formula, symmetry, system, functional, substitutional energy [eV]
TaAs, I41md, "Pb substituting for Ta, 1 in 18", r2SCAN+rVV10, 4.87